First-principles data

| compound | space group | functional | remark | result |
|---|---|---|---|---|
| CsRb2TaSe4 | I-42m | v2-sregTM | - | directionally averaged hole effective mass (harmonic mean) 1.300 m_0 |
| NdHI$_{2}$ | #194 | r2SCAN+D3(BJ) | - | directionally averaged hole effective mass (harmonic mean) 1.587 m_0; maximum local spin moment 2.706 Bohr magnetons |
| Pb4HgZnTe6 | P3m1 | optB88-vdW | - | directionally averaged hole effective mass (harmonic mean) 0.177 m_0 |
| InAl4Sb4P | Cm | HSE06 hybrid DFT | doubtful | directionally averaged hole effective mass (harmonic mean) 0.215 m_0 |
| K2H2Te | C2/c | r2SCAN meta-GGA | doubtful | directionally averaged hole effective mass (harmonic mean) 4.233 m_0 |
| Rb2HgBr3Cl | Cm | r2SCAN meta-GGA | doubtful: two programs disagree under PBEsol | directionally averaged hole effective mass (harmonic mean) 1.640 m_0 |
| NaHfZrN$_{3}$ | #12 | rev-vdW-DF2 | doubtful | directionally averaged hole effective mass (harmonic mean) 0.481 m_0 |
| BaSr$_{2}$O$_{3}$ | #164 | DFT (PBEsol) | doubtful | directionally averaged hole effective mass (harmonic mean) 1.070 m_0 |
| NaPSe2 | R-3m | r2SCAN meta-GGA | doubtful | directionally averaged hole effective mass (harmonic mean) 0.707 m_0 |
| Mg$_{3}$HgSe$_{4}$ | #166 | BEEF-vdW | doubtful: the gap is so narrow that the bands may be inverted | directionally averaged hole effective mass (harmonic mean) 0.517 m_0 |
| Fr$_{2}$AgAsCl$_{6}$ | #225 | r2SCAN+rVV10 | - | directionally averaged hole effective mass (harmonic mean) 0.400 m_0 |
| PbZn$_{4}$Te$_{5}$ | #44 | DFT (PBEsol) | - | directionally averaged hole effective mass (harmonic mean) 0.461 m_0 |
| YInSc$_{2}$B$_{2}$N$_{6}$ | #8 | DFT (PBEsol) | doubtful | directionally averaged hole effective mass (harmonic mean) 0.759 m_0 |
| Au$_{2}$Al$_{2}$SeS$_{3}$ | #6 | rVV10 | - | directionally averaged hole effective mass (harmonic mean) 0.331 m_0; VRH shear modulus G 15.76 GPa; polycrystalline Young's modulus (Hill) 39.82 GPa; maximum zone-centre phonon frequency ω$_{max}$ of the modelled cell 471.9 cm⁻¹; excess enthalpy over a mechanical mixture of Pccm AuAlS$_{2}$ and Pccm AuAlSe$_{2}$ 1.288 meV/atom; ν$_{VRH}$ 0.263 |
| PbZn3S4 | P-43m | optB88-vdW | - | directionally averaged hole effective mass (harmonic mean) 0.875 m_0 |
| Cs$_{4}$TlI$_{5}$ | #79 | TASK | doubtful | directionally averaged hole effective mass (harmonic mean) 3.520 m_0 |